DFT results

As at a substitutional site adjacent to Zn at a substitutional site in Si-I (N↑ − N↓ equivalent to 1 μB at q = 0 and 0 μB at q = -1) was studied in DD-r2SCAN (remark: such values missed their lab check), where its Eem for electron capture at q = 0 (vertical, if radiative) equals 0.71 eV, its vertical photoionisation energy for electron release from charge state -1 equals 0.92 eV, its vertical emission energy for recombination of a valence band hole with the defect in charge state -1 equals 0.23 eV and its vertical optical transition energy for hole ionization at q = 0 equals 0.44 eV.
N substituting for O adjacent to Y substituting for Ti in anatase (TiO2) (charge -1, spin 1/2, about C2v symmetry, nucleus: O with 3 Ti at 1.92 to 1.99 Å, 2.7 Å from the atom with the most spin, mean of 4 alike) was studied in PBEsol on HSE06 geometries (remark: this charge is never the stable one), where its a_iso(¹⁷O) equals -10.5 MHz, its ¹⁷O anisotropic hfi parameter (A∥ − a)/2 equals -8.15 MHz, its eQV_zz/h at the ¹⁷O nucleus equals -0.80 MHz and its Voronoi atomic spin population ρ equals 0.053 electrons.